Simulation summary

When a dilute F solute in ScHf3N4 (Pm-3m) is calculated with PBEsol, the heat of solution of F on N's site is -2.72 eV, the heat of solution of F on N's site at saturation is 2.26 eV and the change of volume by one atom of F on N's site is 3.6 Å³.